{"compound": "non-crystalline In–Ga–Zn oxide with [In]:[Ga]:[Zn] = 5:1:3", "system": "O atom (bonded to 2 In and 2 Zn at 1.99 to 2.27 Å) (the higher in coupling of 2 such), defect-free, quenched sample 5", "method": "HSE06 on r2SCAN geometries", "remark": "such values missed their lab check; a learned potential made the glass", "quadrupole coupling C_Q of ¹⁷O [MHz]": 1.85}
{"compound": "Eu-substituted Pbca Hf0.5Zr0.5O2 (antipolar orthorhombic), Eu/(all cations) = 6.25%, compensating O vacancy site fraction = 1.56%", "system": "stress-free, one quasi-random Hf15Zr15Eu2O63 cell", "method": "HSE06 on r2SCAN+rVV10 geometries", "remark": "not checked against measurements; 4f levels left out", "highest filled level relative to the polar Pca21 phase's (aligned at the anions) [eV]": -0.08, "lowest empty level relative to the polar Pca21 phase's (aligned at the anions) [eV]": 0.07}
{"compound": "pre-reactive complex for the silylation reaction IrCl3 + SiHCl3 → Ir(SiCl3)Cl2 + HCl in the gas phase", "system": "triplet", "method": "ωB97X-D3(BJ)", "entropy at 298 K and 1 bar relative to the separated reactants [J/(mol K)]": -176.2, "Ir-H distance (additional bond between the two reactants) [Å]": 1.61, "Ir-H Mayer bond order (additional bond between the two reactants)": 0.63, "total Hirshfeld charge on the first reactant's atoms [e]": -0.05, "net spin population on the first reactant's atoms": 2.02}
{"compound": "monoclinic hafnium dioxide", "space_group": "P2_1/c, #14", "system": "Rh interstitial, charge +2, spin 1/2, about Ci symmetry, nucleus: Hf with 7 O at 2.04 to 2.24 Å, 7.03 Å from the atom with the most spin, mean of 2 alike", "method": "HSE", "remark": "hardly checked against measurements for such a metal; the isotropic part lacks core polarization", "isotropic ¹⁷⁷Hf hyperfine coupling a [MHz]": 1.60, "axial ¹⁷⁷Hf hyperfine coupling b (A∥ = a + 2b) [MHz]": 0.10}
{"compound": "Ge(111), each top Ge atom capped by one H, after adsorption of 0.8 HF nm⁻²", "system": "reaction HF(g) → HF(surface, split or whole), 1.25 nm² cell", "method": "RPBE//r2SCAN+rVV10", "remark": "r2SCAN+rVV10 missed its lab check on metals; a rebuilt layer, which a real surface needn't reach", "mean reaction energy (from zero up to this coverage) [eV]": 0.46}
{"compound": "4H-carborundum", "space_group": "P6_3mc, #186", "system": "complex formed by vanadium incorporated on the Si sublattice and a C monovacancy, on the hexagonal site of C and the hexagonal site of Si, net spin 1 μB at charge +2 and 2 μB at charge +1, in a metastable form at charge +2", "method": "r²SCAN", "remark": "one charge would lose its carrier to a band; such values missed their lab check", "emission width at 0 K (electron capture at charge +2) [eV]": 0.35}
{"compound": "non-crystalline In–Ga–Zn oxide with [In]:[Ga]:[Zn] = 1:3:2", "system": "O atom (bonded to 1 In and 2 Ga; 2.62 Å from the defect) at interstitial H (charge -1; as H on metal; nearest metals Ga at 1.6 Å, Zn at 1.8 Å, Ga at 3.1 Å, In at 3.2 Å and Ga at 3.3 Å)", "method": "r²SCAN", "remark": "such values missed their lab check; a learned potential made the glass; usually not the lowest form at this charge", "quadrupole coupling C_Q of ¹⁷O [MHz]": 4.86, "field-gradient asymmetry η": 0.20}
{"compound": "amorphous indium gallium oxide with an atomic In:Ga ratio of 1:5", "system": "O atom (neighbours Ga at 1.82 Å (which has 4 O), Ga at 1.85 Å (4 O), Ga at 1.91 Å (4 O); 2.44 Å from the defect) at an O vacancy (charge +2; the missing O was bonded to 3 Ga; nearest metals Ga at 2.1 Å, Ga at 2.4 Å, Ga at 3.0 Å, Ga at 3.1 Å and Ga at 3.6 Å)", "method": "HSE06 on r2SCAN geometries", "remark": "such values missed their lab check; a learned potential made the glass; includes a lasting rearrangement of the glass", "quadrupole coupling C_Q of ¹⁷O [MHz]": 6.09, "field-gradient asymmetry η": 0.14}
{"compound": "amorphous SiO2 with 4.1 OH per nm²", "system": "band of the C-H stretch of CH2 bonded to C and N (mixed with the antisymmetric C-H stretch of CH2 bonded to two C; the highest in wavenumber of 3 such; 2 modes per cell) at the reacting site after the step O-H* + SiMe3(NC4H8) → O-SiMe2(NC4H8)* + CH4, 1.5 nm² cell", "method": "rev-vdW-DF2", "remark": "not checked against measurements; one small patch, and a learned potential made the glass; the product may have lower forms", "infrared intensity (per cell, field normal to the surface) [km/mol]": 1.8}
{"compound": "ordered Hf0.5Zr0.5O2", "space_group": "Pc, #7", "system": "complex formed by La incorporated on the Hf sublattice and Ta incorporated on the Hf sublattice, polar orthorhombic phase, Hf and Zr in alternate (001) planes, charge -1, spin 1/2, about C1 symmetry, nucleus: O with 1 Ta at 1.97 Å, 1 Zr at 2.08 Å and 1 La at 2.40 Å, 1.97 Å from the atom with the most spin", "method": "HSE", "principal ¹⁷O hyperfine value (smallest in size) [MHz]": -6.05, "principal ¹⁷O hyperfine value (middle in size) [MHz]": 7.41, "principal ¹⁷O hyperfine value (largest in size) [MHz]": 9.89, "core-polarization part of the isotropic ¹⁷O hyperfine coupling [MHz]": 1.56}
{"compound": "cobalt monoaluminide (CoAl)", "space_group": "Pm-3m, #221", "system": "under a constant hydrostatic pressure of 4 GPa, in tension along [100], other stresses relaxed, stress and strain counted from the hydrostatic state", "method": "RPBE", "remark": "past the first instability in r2SCAN", "true tensile stress (at 42.5% tensile strain) [GPa]": 36.1, "true tensile stress (at 45% tensile strain) [GPa]": 38.1, "true tensile stress (at 47.5% tensile strain) [GPa]": 39.7, "true tensile stress (at 50% tensile strain) [GPa]": 41.2, "true tensile stress (at 52.5% tensile strain) [GPa]": 42.2, "true tensile stress (at 55% tensile strain) [GPa]": 43.1}
{"compound": "SrTiO3(001) (tetragonal, TiO2-terminated), bare before adsorption of 5.0 HBr per nm²", "system": "1.21 nm² cell", "method": "r2SCAN+rVV10", "remark": "a rebuilt layer, which a real surface needn't reach; from a provisional projection", "mean ICOHP of the intact back bonds to Sr, Ti before the modification (surface O bonded to 1 H of the added atoms) [eV]": -2.95, "mean ICOHP of the intact back bonds to Sr, Ti after the modification (surface O bonded to 1 H of the added atoms) [eV]": -1.73}
{"compound": "β-Si3N4(0001) covered with NH2 (6.0 nm⁻²) and NH (6.0 nm⁻²)", "system": "recoil ejection of N from the surface, kick along the outward normal to the N atom, which has 3 N-Si bonds to the surface and lies 2.10 Å below the highest atom, 1.50 nm² cell at 0 K, one trajectory after a recoil of 13.11 eV, the departing fragment being the kicked atoms with any ligands that hung on them, less any that have broken away", "method": "r2SCAN molecular dynamics", "rise of the departing fragment (at 136.35 fs) [Å]": 3.51, "rise of the departing fragment (at 167.79 fs) [Å]": 4.01, "rise of the departing fragment (at 197.65 fs) [Å]": 4.51}
{"compound": "polar orthorhombic (Pca21) Hf0.5Zr0.5O2 with Sr on 6.25% of the cation sites and Nb on 12.5% of the cation sites", "system": "stress-free, one quasi-random Hf13Zr13Nb4Sr2O64 cell", "method": "DFT-LDA", "remark": "not checked against measurements", "mean optical permittivity": 5.49}
{"compound": "cubic yttrium(III) oxide", "space_group": "Ia-3, #206", "system": "complex formed by Si incorporated on the Y sublattice and an O monovacancy, charge +3, C1 symmetry, local vibrational mode: the 3rd highest of 4, mainly a stretch of O-Si", "method": "HSE06 at r2SCAN's lattice", "remark": "its lab check passed, but had no case like this", "harmonic wavenumber [cm-1]": 772}
{"compound": "gaseous W(CO)5", "system": "name: pentacarbonyltungsten", "method": "G0W0@ωB97X-D3(BJ)//ωB97X-D3(BJ)", "remark": "not checked against measurements", "binding energy of occupied level 7 (counted from the highest, with levels of like energy grouped) [eV]": 16.0, "binding energy of occupied level 8 (counted from the highest, with levels of like energy grouped) [eV]": 16.6, "binding energy of occupied level 9 (counted from the highest, with levels of like energy grouped) [eV]": 18.2, "binding energy of occupied level 10 (counted from the highest, with levels of like energy grouped) [eV]": 18.9, "binding energy of occupied level 11 (counted from the highest, with levels of like energy grouped) [eV]": 19.4, "binding energy of occupied level 12 (counted from the highest, with levels of like energy grouped) [eV]": 33.7}
{"compound": "clean Pt(111) surface", "system": "Cl atom (in Cl3MoO; bonded to Mo) of the adsorbed product of the step MoOCl4 → MoOCl3* + Cl*, coverage 0.94 per nm²", "method": "r2SCAN ΔSCF on r2SCAN+rVV10 geometries", "remark": "not checked against measurements; the program warned about the relaxation's electronic state; the product may have lower forms", "initial-state part of the Cl 2p3/2 shift (relative to Cl bonded to Mo in gaseous MoOCl4, after adding the adsorbate-free surface's work function) [eV]": -0.53}
{"compound": "zinc-blende gallium monophosphide", "space_group": "F-43m, #216", "system": "He interstitial, in the lowest form on its migration path", "method": "GGA-PBEsol", "remark": "not checked against measurements", "isotropic principal value of the elastic dipole (positive if it expands the crystal) (charge 0) [eV]": 2.2}
{"compound": "a-InGaZnO (In:Ga:Zn = 2:1:2) with one O atom replaced by F", "method": "r²SCAN", "remark": "a learned potential made the glass; not checked against measurements; some sites trap no further electrons; some of its traps are shallow in r2SCAN, and may ionise in a larger cell", "standard deviation over sites of the transition level (+1/-1) [eV]": 0.30}
{"compound": "amorphous In-Zn oxide (In:Zn = 5:1)", "system": "O atom (bonded to 4 In at 2.09 to 2.51 Å), defect-free, quenched sample 6", "method": "HSE06 on r2SCAN geometries", "remark": "such values missed their lab check; a learned potential made the glass", "quadrupole coupling C_Q of ¹⁷O [MHz]": -3.26}
{"compound": "(0001)-oriented wurtzite Al0.67Sc0.33N between shorted (110)-oriented molybdenum electrodes", "system": "8 cation planes thick, ordered alloy with zigzag chains of the rarer cation, bcc Mo strained to fit the film, single domain, with 1/3 O added for each outermost cation at its top interface, polarized toward the top interface", "method": "r2SCAN+rVV10", "remark": "not checked against measurements; an interface reacted", "shift of the top interface's electron barrier from the stoichiometric interface's [eV]": -0.18}
{"compound": "surface step WOF4* + Si* → WOF3* + SiF* on the Si-terminated tetragonal WSi2(112) surface carrying 14.5 preadsorbed Si per nm²", "system": "1.24 nm² cell", "method": "optB88-vdW//rev-vdW-DF2", "remark": "the same calculation in rev-vdW-DF2 missed its lab check on clean surfaces' barriers; the surface itself rearranges; the layer rearranges into a higher form than its reference, and a lower one may exist; the search may have missed a lower arrangement of the layer; the clean surface was searched harder than the layer; it binds differently on the clean surface", "energy of the transition state less that on the clean surface, both relative to the gas [eV]": 0.45}
{"compound": "cubic scandium(III) oxide", "system": "W diffusing interstitially, path: the lowest for long-range travel, charge +2", "method": "r²SCAN", "remark": "a rival form or path lies close; the supercell may bias an open shell's anisotropy; not checked against measurements", "migration barrier at a hydrostatic volume change of -1.5% [eV]": 2.711, "migration barrier at a hydrostatic volume change of +1.5% [eV]": 2.772, "migration barrier at -2% biaxial strain in the (001) plane in the most favourable orientation [eV]": 2.447, "migration barrier at +2% biaxial strain in the (001) plane in the most favourable orientation [eV]": 2.518, "migration barrier at -1% strain under uniaxial stress along [110] in the most favourable orientation [eV]": 2.636, "migration barrier at +1% strain under uniaxial stress along [110] in the most favourable orientation [eV]": 2.668}
{"compound": "V-O bond breaking by H2O2(aq), without O-O scission, in V2O5 modeled as a VO(OH)2-OVO(OH)2 cluster", "system": "3 further explicit waters, etchant at 1 mol/L, a path on which the metal first binds the new group", "method": "LC-ωPBE-D3(BJ)/SMD//B3LYP-D4", "remark": "this method missed its lab check; the change with temperature is unreliable; the metal has fewer neighbors than in many solids, so may react far more easily than its film; the metal may hold too few waters; ωB97M-V's barriers on metals are below measured ones; forms with a further bridge, which can be much lower, were left out", "log10 of the Eyring rate per bond in s⁻¹ (80 °C, 1 mol/L of etchant)": 4.8}
{"compound": "C2H5 adsorbed on Mo(110) precovered with 10.7 CO per nm²", "system": "1.12 nm² cell", "method": "rev-vdW-DF2", "remark": "this method missed its lab check on clean surfaces", "formation energy (against CH4(g) and H2(g)) [eV]": 1.42, "change in adsorption energy from the clean surface (positive if weaker) [eV]": 1.02}
{"compound": "amorphous indium zinc oxide with an atomic In:Zn ratio of 1:3", "system": "O atom (of those within 4 Å) whose 1s level changes most at an O vacancy (charge 0)", "method": "r2SCAN with a full core hole", "remark": "such values missed their lab check; a learned potential made the glass; most sites may ionize in a larger cell; some sites aren't minima in HSE06; some sites include a lasting rearrangement of the glass", "onset of the O K-edge absorption (where the cross-section reaches 0.25 Mb, with 1 eV broadening, calibrated to ZnO's measured peak, mean over 27 sites) [eV]": 531.61, "onset of the O K-edge absorption (where the cross-section reaches 0.25 Mb, with 1 eV broadening, calibrated to ZnO's measured peak, lowest of 27 sites) [eV]": 530.65, "onset of the O K-edge absorption (where the cross-section reaches 0.25 Mb, with 1 eV broadening, calibrated to ZnO's measured peak, highest of 27 sites) [eV]": 532.39, "scatter (1σ) of the onset of the O K-edge absorption (over 27 sites) [eV]": 0.36, "onset of the O K-edge absorption (where the cross-section reaches 0.25 Mb, with 1 eV broadening, calibrated to ZnO's measured peak, mean over the 3 sites where it's bonded to 2 In and 2 Zn) [eV]": 531.68, "onset of the O K-edge absorption (where the cross-section reaches 0.25 Mb, with 1 eV broadening, calibrated to ZnO's measured peak, mean over the 4 sites where it's bonded to 3 In and 1 Zn) [eV]": 531.26}
{"compound": "amorphous InGaZnO4 with 6.9 OH per nm²", "system": "C atom (in C6H14O2Ti; bonded to 3 H and C; one of 4 alike) of the adsorbed product of the step O-H* + O-Ti(OiPr)3* → (O)2Ti(OiPr)2* + iPrOH (earlier: Ti(OiPr)4 binds at O-H and loses OiPr as iPrOH), coverage 0.86 per nm²", "method": "r2SCAN ΔSCF on r2SCAN+rVV10 geometries", "remark": "its lab check passed, but had no case like this; one small patch, and a learned potential made the glass; the surface is metastable, as it has a lower form; the product may have lower forms", "core-level C 1s binding energy (from the vacuum level of the adsorbate-free surface, calibrated to one measured line) [eV]": 289.73}
{"compound": "MgF2(110)", "system": "reaction Mg* + 2 F* + 2 SiI4(g) → Mg vacancy + MgI2(g) + 2 SiFI3(g) at a top Mg atom (originally bonded to 5 F), 1.58 nm² cell", "method": "rev-vdW-DF2//r2SCAN+rVV10", "remark": "r2SCAN+rVV10 missed its lab check on which materials etch", "overall reaction energy per atom removed [eV]": 4.06}
{"compound": "P vacancy near the HfO2/In-terminated InP(001) interface", "system": "4.9 Å into the InP from interface 2, the lower cation-terminated (001) face of InP against HfO2, at a site bonded to 4 In", "method": "HSE", "remark": "one site in one model; this method missed its lab check", "isotropic In-115 hyperfine coupling of the atom with the most spin (charge state 0) [MHz]": 1179.1}
{"compound": "amorphous indium zinc oxide with an atomic In:Zn ratio of 1:5", "system": "Zn atom (neighbours O at 1.94, 1.95 and 1.99 Å; H at 1.63 Å; nearest metal Zn at 3.00 Å; 1.64 Å from the defect) at an O vacancy holding two H (charge 0; as two H on metals; the missing O was bonded to 4 Zn; nearest metals Zn at 1.9 Å, Zn at 1.9 Å, Zn at 2.3 Å, Zn at 2.4 Å and Zn at 3.1 Å)", "method": "LAK on r2SCAN geometries", "remark": "such values missed their lab check; a learned potential made the glass", "quadrupole coupling C_Q of ⁶⁷Zn [MHz]": 16.4, "field-gradient asymmetry η": 0.15}
{"compound": "clean rutile GeO2(110)", "system": "ordered monolayer of the phosphonic acid C18H39O3P (R-PO(OH)2 → RPO3H* + H*, R = octadecyl, H* on a surface anion), 4.2 molecules per nm², 3 per cell", "method": "BEEF-vdW on rev-vdW-DF2 geometries", "remark": "this kind of calculation missed its lab check; sensitive to the slab's thickness; such changes were mostly too negative; not every molecule is bonded to the surface; protons moved, so the layer isn't quite the equation's product", "change in work function on coating (the step in the vacuum level, with no band bending) [eV]": -2.66}
{"compound": "Ir(111) surface with a 1/4 ML (2×2) oxygen overlayer in fcc hollow sites", "system": "N atom (in C10H28N5Ta; bonded to H, 2 C and Ta) of reacted Ta(NMe2)5 (split into C10H28N5Ta (on Ir and O) and 2 × H (on Ir)), coverage 0.98 per nm²", "method": "r2SCAN ΔSCF on r2SCAN+rVV10 geometries", "remark": "not checked against measurements; other products may be lower", "core-level N 1s binding-energy shift (relative to N bonded to 2 C and Ta in gaseous Ta(NMe2)5, a mean over 5 such atoms, after adding the adsorbate-free surface's work function) [eV]": 2.21, "initial-state part of the N 1s shift (relative to N bonded to 2 C and Ta in gaseous Ta(NMe2)5, a mean over 5 such atoms, after adding the adsorbate-free surface's work function) [eV]": 3.15, "final-state (screening) part of the N 1s shift (relative to N bonded to 2 C and Ta in gaseous Ta(NMe2)5, a mean over 5 such atoms, after adding the adsorbate-free surface's work function) [eV]": -0.94}